Relaxed structures from a DFT study of the reaction SiH3CH3* → CH3* + SiH3* on Si-terminated NbSi2(10-12) precovered with 6.5 Br per nm²

They can include metastable forms and reference structures, such as a clean host or a free molecule. Learned potentials proposed many of the starting structures, and made any amorphous part.

A slab (Br10Nb27Si60), relaxed in rev-vdW-DF2 with the first 45 atoms held:
97
Lattice="14.3393 0 0 -4.658 10.7008 0 0 0 25" pbc="T T F"
Si 10.837 1.617 6
Si 6.56 2.243 6.037
Si -0.275 5.184 6
Si 9.787 5.81 6.037
Si 2.952 8.751 6
Si -1.325 9.377 6.037
Si 13.782 0.504 6.487
Si 2.67 4.071 6.487
Si 5.897 7.638 6.487
Nb 8.364 0.541 6.881
Si 4.105 1.081 6.863
Nb 11.592 4.108 6.881
Si 7.332 4.648 6.863
Nb 0.479 7.674 6.881
Si 10.559 8.215 6.863
Nb 0.284 2.986 7.313
Nb 3.511 6.553 7.313
Nb 6.738 10.12 7.313
Nb 1.702 0.082 7.744
Nb 4.929 3.648 7.744
Nb 8.156 7.215 7.744
Si 9.119 3.031 7.763
Si -1.993 6.598 7.763
Si 1.234 10.165 7.763
Si 12.238 1.901 8.138
Si 1.126 5.468 8.138
Si 4.353 9.035 8.138
Si 6.803 2.023 8.588
Si 2.526 2.649 8.626
Si 10.03 5.59 8.588
Si 5.753 6.216 8.626
Si -1.082 9.157 8.588
Si 8.981 9.783 8.626
Si 9.748 0.911 9.076
Si -1.364 4.478 9.076
Si 1.863 8.045 9.076
Nb 4.331 0.947 9.47
Si 0.071 1.487 9.451
Nb 7.558 4.514 9.47
Si 3.298 5.054 9.451
Nb 10.785 8.081 9.47
Si 6.525 8.621 9.451
Nb 10.589 3.393 9.901
Nb -0.523 6.96 9.901
Nb 2.704 10.526 9.901
Nb 12.011 0.51 10.348
Si 5.103 3.45 10.314
Nb 0.901 4.065 10.287
Si 8.312 7.029 10.343
Nb 4.12 7.634 10.278
Si -2.8 10.559 10.316
Si 8.177 2.3 10.701
Si 11.451 5.863 10.706
Si 0.33 9.41 10.7
Si 12.865 3.11 11.128
Si 1.736 6.648 11.134
Si 2.732 2.421 11.207
Si 5.948 6.02 11.237
Si 4.959 10.226 11.226
Si 9.137 9.56 11.282
Si 5.752 1.383 11.709
Si 8.995 4.919 11.739
Si -2.139 8.46 11.729
Nb 0.351 1.428 11.969
Nb 3.508 4.955 11.984
Nb 6.697 8.529 12.041
Si 10.313 1.86 12.056
Si -0.584 5.406 12.101
Si 2.555 8.954 12.165
Nb 3.402 0.225 12.362
Nb 6.595 3.831 12.408
Nb 9.874 7.323 12.407
Nb 7.949 0.855 12.943
Si 1.225 3.864 12.872
Nb 11.306 4.359 12.876
Si 4.333 7.27 12.879
Nb 0.125 7.96 12.884
Si 12.392 1.229 12.983
Si 4.253 2.776 13.102
Si 7.494 6.363 13.139
Si -3.587 9.921 13.089
Si 8.889 3.183 13.487
Si -2.1 6.692 13.495
Si 1.035 10.293 13.514
Si 1.864 6.17 13.713
Si 4.569 9.418 13.817
Si -0.864 3.204 13.92
Br 7.204 10.046 14.396
Br 3.501 1.497 14.919
Br 6.572 5.105 14.924
Br 10.279 8.519 14.973
Br 10.108 3.951 15.316
Br 0.598 8.968 15.455
Br 7.628 1.221 15.563
Br 2.185 5.619 15.909
Br 4.48 8.64 15.983
Br -0.491 2.662 16.101
